Calculated properties

Crystal	Space group	System	Theory	Remark	Result
barium fluoride	Fm-3m	fluorite-type structure, in tension along [100], other stresses relaxed	r2SCAN	past the first instability in r2SCAN	transverse strain ε_[010] under an applied tensile strain of 17.5% -4.7 %; transverse strain ε_[010] under an applied tensile strain of 20% -5.1 %; transverse strain ε_[010] under an applied tensile strain of 22.5% -5.5 %; transverse strain ε_[010] under an applied tensile strain of 25% -5.7 %; transverse strain ε_[010] under an applied tensile strain of 27.5% -5.8 %; transverse strain ε_[010] under an applied tensile strain of 30% -6.0 %
Ge	Fd-3m	ordered alloy with Al on 1 of 16 Ge sites, neutral Ge15Al cell of symmetry F-43m, in tension along [111], other stresses relaxed	r2SCAN	-	transverse strain ε_[1-10] under an applied tensile strain of 1% -0.2 %; transverse strain ε_[1-10] under an applied tensile strain of 2.5% -0.5 %; transverse strain ε_[1-10] under an applied tensile strain of 5% -0.9 %; transverse strain ε_[1-10] under an applied tensile strain of 7.5% -1.2 %; transverse strain ε_[1-10] under an applied tensile strain of 10% -1.4 %; transverse strain ε_[1-10] under an applied tensile strain of 12.5% -1.7 %
HfC	Fm-3m	in tension along [110], other stresses relaxed	r2SCAN	-	transverse strain ε_[001] under an applied tensile strain of 1% -0.2 %; transverse strain ε_[001] under an applied tensile strain of 2.5% -0.4 %; transverse strain ε_[001] under an applied tensile strain of 5% -0.8 %; transverse strain ε_[001] under an applied tensile strain of 7.5% -1.3 %; transverse strain ε_[001] under an applied tensile strain of 10% -1.7 %; transverse strain ε_[001] under an applied tensile strain of 12.5% -2.2 %
cadmium telluride	F-43m	in compression along [111], other stresses relaxed	r2SCAN	-	[1-10] lateral strain at a longitudinal compressive strain of 0.8% 0.2 %; [1-10] lateral strain at a longitudinal compressive strain of 2% 0.6 %; [1-10] lateral strain at a longitudinal compressive strain of 4% 1.2 %; [1-10] lateral strain at a longitudinal compressive strain of 6% 1.8 %; [1-10] lateral strain at a longitudinal compressive strain of 8% 2.4 %; [1-10] lateral strain at a longitudinal compressive strain of 10% 3.1 %
BN	P63/mmc	layered hexagonal structure, in tension along [10-10], other stresses relaxed	r²SCAN+rVV10	-	transverse strain ε_[-12-10] under an applied tensile strain of 15% -1.7 %; transverse strain ε_[-12-10] under an applied tensile strain of 17.5% -1.7 %; transverse strain ε_[-12-10] under an applied tensile strain of 20% -1.6 %; transverse strain ε_[-12-10] under an applied tensile strain of 22.5% -1.3 %
Ru	P63/mmc	ordered alloy with Co on 1 of 16 Ru sites, neutral Ru15Co cell of symmetry P-6m2, in tension along [0001], other stresses relaxed	r2SCAN	-	strain perpendicular to both the pulling direction and [2-1-10] at 10% axial extension -1.7 %; strain perpendicular to both the pulling direction and [2-1-10] at 12.5% axial extension -2.1 %
RuSi	Pm-3m	in tension along [211], other stresses relaxed	r2SCAN	past the first instability in r2SCAN	strain perpendicular to both the pulling direction and [01-1] at 7.5% axial extension -2.2 %; strain perpendicular to both the pulling direction and [01-1] at 10% axial extension -2.7 %; strain perpendicular to both the pulling direction and [01-1] at 12.5% axial extension -3.0 %; strain perpendicular to both the pulling direction and [01-1] at 15% axial extension -3.3 %; strain perpendicular to both the pulling direction and [01-1] at 17.5% axial extension -3.7 %; strain perpendicular to both the pulling direction and [01-1] at 20% axial extension -4.0 %
boron arsenide	F-43m	under a constant hydrostatic pressure of 4 GPa, in tension along [111], other stresses relaxed, stress and strain counted from the hydrostatic state	r2SCAN	-	strain perpendicular to both the pulling direction and [1-10] at 15% axial extension -0.8 %; strain perpendicular to both the pulling direction and [1-10] at 17.5% axial extension -0.9 %; strain perpendicular to both the pulling direction and [1-10] at 20% axial extension -0.9 %
tantalum disilicide	P6_222	C40 structure, in tension along [0001], other stresses relaxed	r2SCAN	-	strain perpendicular to both the pulling direction and [2-1-10] at 1% axial extension -0.2 %; strain perpendicular to both the pulling direction and [2-1-10] at 2.5% axial extension -0.5 %; strain perpendicular to both the pulling direction and [2-1-10] at 5% axial extension -1.0 %; strain perpendicular to both the pulling direction and [2-1-10] at 7.5% axial extension -1.5 %; strain perpendicular to both the pulling direction and [2-1-10] at 10% axial extension -1.9 %; strain perpendicular to both the pulling direction and [2-1-10] at 12.5% axial extension -2.2 %
BaTiO3	P4mm	tetragonal perovskite structure, in tension along [101], other stresses relaxed	r2SCAN	in r2SCAN the structure is unstable, or nearly so, even before it's strained	strain perpendicular to both the pulling direction and [010] at 10% axial extension 2.6 %; strain perpendicular to both the pulling direction and [010] at 12.5% axial extension 3.4 %
trinickel silicide	Pm-3m	L12 structure, in tension along [110], other stresses relaxed	r2SCAN	-	strain perpendicular to both the pulling direction and [001] at 1% axial extension -0.1 %; strain perpendicular to both the pulling direction and [001] at 2.5% axial extension -0.2 %
zinc oxide	P6_3mc	wurtzite structure, under a constant hydrostatic tension of 2 GPa, in tension along [0001], other stresses relaxed, stress and strain counted from the hydrostatic state	r2SCAN	-	strain perpendicular to both the pulling direction and [2-1-10] at 15% axial extension -3.2 %; strain perpendicular to both the pulling direction and [2-1-10] at 15.6% axial extension -3.1 %; strain perpendicular to both the pulling direction and [2-1-10] at 16.2% axial extension -3.0 %; strain perpendicular to both the pulling direction and [2-1-10] at 17.5% axial extension -0.6 %
aluminum arsenide	F-43m	in compression along [111], other stresses relaxed	r2SCAN	past the first instability in r2SCAN	lateral strain ε_lat normal to the plane containing the load axis and [1-10] at 20% longitudinal compressive strain 5.2 %; lateral strain ε_lat normal to the plane containing the load axis and [1-10] at 22% longitudinal compressive strain 5.8 %; lateral strain ε_lat normal to the plane containing the load axis and [1-10] at 23.1% longitudinal compressive strain 6.2 %; lateral strain ε_lat normal to the plane containing the load axis and [1-10] at 24% longitudinal compressive strain 6.5 %; lateral strain ε_lat normal to the plane containing the load axis and [1-10] at 25% longitudinal compressive strain 7.0 %; lateral strain ε_lat normal to the plane containing the load axis and [1-10] at 26% longitudinal compressive strain 7.4 %
cobalt aluminide	Pm-3m	in tension along [100], other stresses relaxed	r2SCAN	run without spin, though a magnetic state lies lower at the highest stress	transverse strain ε_[010] under an applied tensile strain of 15% -4.2 %; transverse strain ε_[010] under an applied tensile strain of 17.5% -5.0 %; transverse strain ε_[010] under an applied tensile strain of 20% -5.7 %; transverse strain ε_[010] under an applied tensile strain of 22.5% -6.4 %; transverse strain ε_[010] under an applied tensile strain of 25% -7.0 %
platinum dialuminide	Fm-3m	fluorite-type structure, in tension along [221], other stresses relaxed	r2SCAN	past the first instability in r2SCAN	transverse strain ε_[1-10] under an applied tensile strain of 12.5% -1.6 %; transverse strain ε_[1-10] under an applied tensile strain of 15% -1.4 %; transverse strain ε_[1-10] under an applied tensile strain of 17.5% -1.2 %; transverse strain ε_[1-10] under an applied tensile strain of 18.8% -1.2 %; transverse strain ε_[1-10] under an applied tensile strain of 20% -1.1 %; transverse strain ε_[1-10] under an applied tensile strain of 22.5% -1.3 %
Co	Fm-3m	in tension along [110], other stresses relaxed	PBEsol	past the first instability in PBEsol	strain perpendicular to both the pulling direction and [001] at 6.2% axial extension 0.8 %; strain perpendicular to both the pulling direction and [001] at 7.5% axial extension 1.1 %; strain perpendicular to both the pulling direction and [001] at 8.6% axial extension 1.5 %; strain perpendicular to both the pulling direction and [001] at 10% axial extension 2.0 %; strain perpendicular to both the pulling direction and [001] at 12.5% axial extension 3.5 %